## NaSmTe2 [R-3m]
PBEsol+SOC results
electronic density of states near the Fermi level (within about 0.2 eV): 2.339 states/eV per atom
max. atomic spin moment ms: 5.246 Bohr magnetons
maximum absolute site-resolved orbital moment m_orb: 2.014 Bohr magnetons